Calculated properties

CoSb2Y (P4/nmm, tetragonal), neutral vacant Y site (Va_Y), 32-atom cell, μi = μi(pure element)
functional: HSE06
remark: doubtful: it includes the strain energy of another functional's geometry
defect formation energy: 3.3 eV

AlAu3Ba4 (Pmm2, orthorhombic), neutral vacant Al site (Va_Al), 32-atom cell, μi = μi(pure element)
functional: r2SCAN
defect formation energy: 0.3 eV